According to hybrid DFT (HSE06), a two-dimensional crystal of WTe₂ (tungsten telluride) (bilayer, one layer rotated by 180°, Te directly above Te) has an ionization energy of 5.02 eV.

According to DFT (r2SCAN), a two-dimensional crystal of PtSSe (remark: doubtful) has a CBM depth below vacuum of 4.90 eV.

At the DFT (PBE) level, cubic ZrIr₂ in Fd-3m (remark: doubtful: it includes the strain energy of another functional's geometry) shows a ΔH_f of -0.67 eV atom⁻¹.

According to DFT (PBE), orthorhombic WSiGe in Cmmm (m/n superlattice, m = 1, n = 1) has a bulk elastic modulus of 192 GPa.

According to DFT (PBEsol), orthorhombic HfGeSi₂O₈ in Imm2 (m/n superlattice, m = 1, n = 1) has a directionally averaged hole effective mass (harmonic mean) of 1.545 m_e.

At the DFT (PBEsol) level, tetragonal NiVPt in P4/mmm (m/n superlattice, m = 2, n = 2) shows a ΔH_f of 0.24 eV atom⁻¹.

At the rVV10 level, orthorhombic Mg₃Sb₂As₂P₂ in Cmm2 (m/n superlattice, m = 1, n = 1) shows a ΔH_f of -0.11 eV atom⁻¹.

According to DFT (PBEsol), rhombohedral ZnInPS in R3m has a length of lattice vector a of 4.009 Å, a cell length c of 19.44 Å, a ρ_calc of 4.478 g/cm3, an average nearest-neighbor distance of 2.390 Å and an average distance d_avg from In to the 4 nearest atoms of 2.491 Å.